First-principles data

| formula | symmetry | method | remark | ΔE_mix vs. R3m BaSrTi2O6 and R3m BaSrHf2O6 [meV/atom] |
|---|---|---|---|---|
| ordered Ba0.5Sr0.5Hf0.5Ti0.5O3 | #216 | GGA-PBEsol | doubtful: the cell and its end members may not have kept one structure | 2.324 |